DFT results

| Crystal | Symmetry | System | Functional | Result |
|---|---|---|---|---|
| RbH2SI | Pmma | - | HSE06+BSE | binding energy of the lowest direct exciton 1.480 eV; refractive index at 589 nm with excitons 1.887 |
| TiSi3O8 | C2/m | - | HSE06+BSE | binding energy of the lowest direct exciton 0.783 eV; refractive index at 589 nm with excitons 2.049 |
| SrRbCO3F | P-6m2 | -1% biaxial strain in the (10-10) plane | HSE06+BSE | binding energy of the lowest direct exciton 2.047 eV; refractive index at 589 nm with excitons 1.617 |
| BTaO4 | F-43m | - | HSE06+BSE | binding energy of the lowest direct exciton 1.797 eV; energy of the lowest bright exciton 4.860 eV; refractive index at 589 nm with excitons 1.730 |
| Sn6SiO8 | F-43m | - | HSE06+BSE | binding energy of the lowest direct exciton 0.390 eV |
| MoWPbSrO8 | I-4 | - | HSE06+BSE | binding energy of the lowest direct exciton 1.120 eV; energy of the lowest bright exciton 3.735 eV; refractive index at 589 nm with excitons 2.232 |
| Sr2GaNbO6 | I4/m | - | HSE06+BSE | binding energy of the lowest direct exciton 1.050 eV; refractive index at 589 nm with excitons 2.134 |
| Ruddlesden-Popper Zn2K3F7 | - | +2.4% biaxial strain in the (100) plane, other dimensions held | HSE06+BSE | binding energy of the lowest direct exciton 1.443 eV; energy of the lowest bright exciton 6.352 eV; refractive index at 589 nm with excitons 1.506 |